MnS₂ (manganese disulfide) [R3̄m], two-dimensional crystal, number of layers: 3 by rev-vdW-DF2 → density of states within about 0.2 eV of the Fermi level 0.455 states/eV per atom, spin polarisation near the Fermi level -15.53 %, largest spin moment on one atom 2.720 μB
PtCu₅Zn₆ [Immm], (001) surface plane, 17.2 Å thin film by SG4 → density of states within about 0.2 eV of the Fermi level 0.337 states/eV per atom
Ba₄CuZn [P4/mmm] by optB86b-vdW → density of states within about 0.2 eV of the Fermi level 1.156 states/eV per atom
RuRh₄ [I4/m] by LDA → density of states within about 0.2 eV of the Fermi level 1.206 states/eV per atom
TiVO₄ [C222₁], (110) surface plane, 13.8 Å thin film by WC → density of states within about 0.2 eV of the Fermi level 0.291 states/eV per atom, spin polarisation near the Fermi level 92.22 %, largest spin moment on one atom 1.338 μB
TiGeO4, (100) film, about 9 Å thick (on the ordered crystal's own axes), with Nb for the outermost Ti by HSE06 → density of states within about 0.2 eV of the Fermi level 0.027 states/eV per atom
ZrGe (zirconium monogermanide) [Cmcm], (010) surface plane, 5.0 Å thin film by r²SCAN+SOC → density of states within about 0.2 eV of the Fermi level 0.459 states/eV per atom
VMoC [P3m1] by r²SCAN → density of states within about 0.2 eV of the Fermi level 0.473 states/eV per atom, mean Fermi velocity 4.856 10⁵ m/s
Sc3IrGa2Al3, (10-10) film, about 12 Å thick (on the ordered crystal's own axes), with Sn for the outermost Ga by HSE06 (remark: doubtful: the average over energy may be far from the value at the Fermi level itself, and can even change the other way) → density of states within about 0.2 eV of the Fermi level 0.489 states/eV per atom
Mn₂Ga₂Ge [P3̄m1] by r²SCAN → density of states within about 0.2 eV of the Fermi level 0.562 states/eV per atom, spin polarisation near the Fermi level -55.95 %, largest spin moment on one atom 2.770 μB
NiBi₄ [P4/nbm] by SG4 → density of states within about 0.2 eV of the Fermi level 0.489 states/eV per atom
D1a WNi₄, (101) surface plane, 11.9 Å thin film by OFR2 → density of states within about 0.2 eV of the Fermi level 0.900 states/eV per atom